Computed values

## CrH16C8O2Br2 (#2)
hybrid DFT (HSE06) results
calculated band gap: 3.47 eV